the reaction Ti(CH3CH(CH2)CH3)I3* → Ti(CH3C(CH2)CH3)I3* + H* on Al-terminated γ-TiAl(110) was studied in RPBE//rev-vdW-DF2 (remark: this method puts whole depositions too far uphill), where its ΔE$_{r}$ (each adsorbed species calculated separately) equals 0.43 eV.
The reaction As-As + H2O → As-OH + H-As of one molecule with one As-As bond in amorphous As2Se3 (at one 2.57 Å bond picked for a low transition state and for a low product, with the attacked As bonded to 2 Se and 1 As, and the leaving As to 2 Se and 1 As at angles of 97° and 98° to the bond) was studied in PBE0-D3(BJ) on r2SCAN+rVV10 geometries (remark: the same calculation in r2SCAN+rVV10 missed its lab check on reaction energies; a learned potential made the glass), where its reaction energy relative to the gas-phase molecule and the pristine glass (negative = exothermic) equals 0.36 eV.
The reaction H* + H* → H2(g) (recombinative desorption) at the two atoms of one dimer (C-H and C-H) on H-covered diamond(001)-2×1 (1.01 nm² supercell) was studied in ωB97M-V//r2SCAN+rVV10 with a CCSD(T) cluster correction (remark: not checked against measurements), where its reaction energy to the separated products equals 3.75 eV, its reaction energy, final state = products on the surface before desorption equals 3.68 eV and its energy of desorption of the gaseous product equals 0.07 eV.
Within rev-vdW-DF2//r2SCAN+rVV10, the reaction SiMe2(nBu)(NMe2) → SiMe2(nBu)* + NMe2* (SiMe2(nBu)(NMe2) = butyl(dimethylamino)dimethylsilane) on bare W(110) (1.13 nm² cell) (remark: not checked against measurements) is found to have an energy change of reaction from isolated reactants to adsorbed products of -1.73 eV.
Within optB88-vdW//r2SCAN+rVV10, the reaction RuCpEt(CO)2 → Ru(C5H5)Et(CO)* + CO (RuCpEt(CO)2 = dicarbonyl(cyclopentadienyl)(ethyl)ruthenium) at a full inhibitor layer of acetic acid (bound by AcOH + NH2* → C2H3O2* + NH3; 4.3 per nm²), less one molecule per cell, on amorphous Si$_{3}$N$_{4}$ surface with 4.3 NH$_{2}$ nm⁻² and 4.3 NH nm⁻² (surface cell area 1.16 nm²) (remark: not checked against measurements; its edge-sharing tetrahedra may be unusually reactive; one patch of a glass that a learned potential made; the separated products may be too high; the slab has a lower form) is found to have a reaction energy between isolated reactants and isolated products of 1.03 eV.
the reaction TaCl2* → TaCl* + Cl* on N-terminated ε-TaN(10-11) was studied in optB88-vdW//rev-vdW-DF2 (remark: this method puts whole depositions too far uphill), where its ΔE$_{r}$ (each adsorbed species calculated separately) equals -0.30 eV.
H$_{2}$_ad → 2 H_ad on Rh(211) with a preadsorbed H layer of 15.0 atoms nm⁻² (supercell area of 1.07 nm²) was studied in optB88-vdW//rev-vdW-DF2 (remark: not checked against measurements; a pose with a barely broken bond is lower; an adsorbed state may be short-lived; only a state on top of the layer, and a chemisorbed one may have been missed; it may split as it lands), where its ΔE$_{r}$ (each adsorbed species calculated separately) equals -0.50 eV.
The reaction InMe3 → InMe2* + Me* (dissociative adsorption) on bare Ru(0001) (1.01 nm² cell) was studied in rev-vdW-DF2//r2SCAN+rVV10 (remark: not checked against measurements), where its ΔE$_{rxn}$ from the separated reactants to the product equals -2.57 eV and its reaction energy at the most stable site found, from separated reactants to product equals -2.67 eV.
The reaction O-H* + Hf(NMe2)4 → O-Hf(NMe2)3* + HNMe2 (Hf(NMe2)4 = tetrakis(dimethylamido)hafnium) at a full inhibitor layer of methanesulfonic acid (bound by MeSO3H + OH* → CH3SO3* + H2O; 3.4 per nm²) on amorphous SiO$_{2}$ with 4.1 OH/nm² (surface cell area 1.45 nm²) was studied in r2SCAN+rVV10 (remark: not checked against measurements; one patch of a glass that a learned potential made; the slab has a lower form), where its reaction energy between isolated reactants and isolated products equals -0.51 eV.
Within optB88-vdW//r2SCAN+rVV10, the reaction [C4H10N]* + Hf(NMe2)4 → NMe2* + [C4H10N]Hf(NMe2)3 (Hf(NMe2)4 = tetrakis(dimethylamido)hafnium) at a full inhibitor layer of butylamine (bound by BuNH2 → C4H10N* + ½ H2; 6.1 per nm²), less one molecule per cell, on clean Cu(111) (surface cell area 1.48 nm²) (remark: not checked against measurements) is found to have an energy change of reaction from isolated reactants to adsorbed products of 0.27 eV and a reaction energy between isolated reactants and isolated products of 0.50 eV.
Within r2SCAN+rVV10//rev-vdW-DF2, the surface reaction CH$_{2}$CHO_ads → CH$_{2}$CO_ads + H_ads on single-crystal Ir(111) (remark: not checked against measurements) is found to have a ΔE$_{r}$ (each adsorbed species calculated separately) of -0.45 eV.
Within RPBE//r2SCAN+rVV10, the reaction MoO2(acac)2 → C10H13MoO6* + H* (by C-H scission; MoO2(acac)2 = bis(acetylacetonato)dioxomolybdenum) on clean Mo(110) (surface cell area 1.54 nm²) (remark: not checked against measurements; other bonds change too) is found to have an energy change from isolated reactants to adsorbed products, surface annealed of -3.37 eV.
The reaction P=O + H2O → P(OH)-OH of one molecule with one P=O bond in BPSG with an atomic ratio B:P:Si = 3:2:14 (modeled as Si$_{28}$B$_{6}$P$_{4}$O$_{75}$) (lowest obtained in a survey of bonds of the same type) was studied in PBE0-D3(BJ) on r2SCAN+rVV10 geometries (remark: the same calculation in r2SCAN+rVV10 missed its lab check on reaction energies; the glass is a bond-switching model), where its reaction energy relative to the gas-phase molecule and the pristine glass (negative = exothermic) equals -0.78 eV.
the surface reaction Ir(CH$_{3}$)(CO)$_{3}$* + H* ⟶ Ir(CO)$_{3}$* + CH$_{4}$* on the Al/Ir-terminated IrAl(110) slab was studied in RPBE//rev-vdW-DF2 (remark: this method puts whole depositions too far uphill), where its ΔE$_{r}$ (each adsorbed species calculated separately) equals -0.41 eV.
SiH$_{2}$Br* → SiH$_{2}$* + Br* on Si-terminated TiSi(210) (b < c < a) was studied in rev-vdW-DF2 (remark: not checked against measurements), where its ΔE$_{r}$ (each adsorbed species calculated separately) equals -0.11 eV.
Within rev-vdW-DF2, the surface reaction SiN(CH$_{3}$)$_{2}$* → N(CH$_{3}$)$_{2}$* + Si* on the Si-terminated Mo$_{5}$Si$_{3}$(110) surface (remark: not checked against measurements) is found to have a ΔE$_{r}$ (each adsorbed species calculated separately) of 0.06 eV.